crystal & symmetry & theory & remark & result \\
\hline
orthorhombic Sr$_{3}$GeSe$_{4}$ & Pmm2 & r2SCAN+rVV10 & - & m$_{e}$* 0.60 mₑ \\
hexagonal AlGaSc & P$\bar{6}$m2 & r2SCAN meta-GGA & - & optical dielectric constant (real part, 633 nm) 0.59; imaginary part of the dielectric constant at a wavelength of 633 nm 22 \\
tetragonal PtIr$_{2}$La$_{4}$ & I$\bar{4}$2d & r2SCAN meta-GGA & metallic, and in good metals electrons carry most of the heat & K/μ 3.82; longitudinal sound velocity v$_{L}$ 3.04 km/s; shear-wave speed c$_{s}$ 1.34 km/s; mean sound velocity v$_{m}$ 1.51 km/s; Debye characteristic temperature 151 K; κ$_{min}$ 0.36 W m⁻¹ K⁻¹ \\
orthorhombic InZnIrCa & Cmc2$_{1}$ & r2SCAN meta-GGA & - & plasma frequency 4.21 eV; RMS Fermi velocity 5.08 ×10⁵ m/s; ρ$_{0λ}$ product 16.0 ×10⁻¹⁶ Ω m²; lowest plasma frequency ω$_{p}$ 2.07 eV; maximum plasma frequency 5.03 eV; ρ × λ (best axis) 10.8 ×10⁻¹⁶ Ω m² \\